Calculated properties

## substitutional S (for Co) at the B20-CoSi/bcc-Ta (001)/(110) coincidence interface, area per solute 1.15 nm², surface cell ratio 6:15, relative rotation 1°, residual Ta strain 2.7% / -3.2%
DFT (r2SCAN) results
remark: not checked against measurements; an idealized interface, with no sites tried inside the Ta; r2SCAN probably overstates its magnetism; a lower, rearranged form isn't counted; the host has moments that may be an artifact; the interface was relaxed in a higher electronic state; a lower, rearranged form on a fracture surface isn't counted; the conductor would break within itself first
free surface segregation energy, bulk CoSi substitutional site → CoSi fracture surface (negative when surface-bound): -5.29 eV